* aluminum bismuth sulfide (AlBiS) (Cmc2$_{1}$), -1% (001) biaxial strain: DFT-r2SCAN mean atomic volume 27.2 Å^3/atom
* FeCo5Ga2 (I4/mmm), +2% uniaxial strain along [100], other dimensions held: PBEsol+DMFT largest lasting magnetic moment of any d shell in the paramagnetic regime 2.546 μB, max. d-shell μ$_{inst}$ 2.771 μB
* GaAl5P5N (P3m1): GFN1-xTB (tight binding) lowest zone-centre optic mode frequency (negative when imaginary) 49.66 cm^-1
* Ir3Ni3Cd2 (Pmmm): PBEsol+DMFT largest lasting magnetic moment of any d shell in the paramagnetic regime 0.310 μB, max. d-shell μ$_{inst}$ 1.030 μB, effective mass enhancement 1.482
* AuSi6F5 (Cmcm): PET-MAD-S 1.6+D3(BJ) (machine-learned potential) lowest zone-centre optic mode frequency (negative when imaginary) -224.8 cm^-1
* AgInSe2 (Pmn21): DFT-r2SCAN average DOS within approximately ±0.4 eV of the Fermi level 0.067 states/eV per atom, energy relative to the ordered I-42d structure 69.12 meV per atom
* AuCd4 (I4/m): SevenNet-l3i5 (machine-learned potential) lowest zone-centre optic mode frequency (negative when imaginary) 53.32 cm^-1
* carbon ditelluride (CTe$_{2}$) (Pbcn): PBEsol+D3(BJ) computed electronic band gap 1.03 eV
* LiNbO3-type zinc metastannate (R3c), +3.6% strain along [1-100], no Poisson relaxation: DFT-PBEsol hole conductivity effective mass (directional harmonic mean) 2.930 m_e, strain energy E$_{s}$ 12.80 meV per atom, uniaxial stress (+ tensile, − compressive) 10.15 GPa
* ScIr2Cd (Fm-3m): optB86b-vdW bulk modulus B$_{0}$ 179 GPa
* SnMoS2Se2 (Pm), at 8 GPa: BEEF-vdW mean atomic volume 20.2 Å^3/atom
* ordered Zn$_{0.6}$Hg$_{0.4}$S$_{0.8}$Te$_{0.2}$ (Imm2): PET-OMat-S (machine-learned potential) mean atomic volume 24.4 Å^3/atom
* molybdenum cobalt silicide (MoCoSi) (Pnma): PET-OMat-S (machine-learned potential) mean atomic volume 12.6 Å^3/atom
* magnesium niobium selenide (Mg$_{4}$Nb$_{2}$Se$_{9}$) (P6$_{3}$/m): MACE-MPA-0+D3(BJ) (machine-learned potential) ΔE$_{f}$ -0.87 eV/atom
* RuGa2 (Fddd), +1% biaxial strain in the (001) plane, other dimensions held: DFT-HSE06 computed electronic band gap 0.62 eV [experiment: unstrained RuGa2 (Fddd): band gap 0.42 eV]
* SbGaS$_{2}$Se (Cm): TASK m$_{e}$* 1.15 m_e
* RbAu$_{2}$PSe$_{4}$ (I222): optB88-vdW computed min. direct gap 1.493 eV
* AgIn$_{3}$Sb$_{2}$Te$_{2}$ (P-4m2): B3LYP computed min. direct gap 0.762 eV
* Ag2CdSTe (P3m1): DFT-PBEsol mean atomic volume 23.7 Å^3/atom
* TiSeO (P31): DFT-HSE06 m$_{e}$* 1.42 m_e
* Pd-Al compound Pd$_{3}$Al (I4/mmm): EAM (force field) (remark: doubtful: it relaxed to a cell whose proportions differ from the given one's by over 8%) shear modulus (VRH average) 41.58 GPa, Hill-averaged Young's modulus 114.1 GPa, C11 184.8 GPa, C12 134.1 GPa, C13 129.9 GPa, C33 177.1 GPa
* Ag-Cu-Bi compound AgCuBi (I4/mmm): DFT (LDA) mean atomic volume 19.2 Å^3/atom
* lanthanum nickel antimonide (LaNiSb) (P6$_{3}$/mmc): DFT-PBEsol ΔE$_{f}$ -0.89 eV/atom
* IAtCl2 (P-1): ωB97X computed electronic band gap 5.47 eV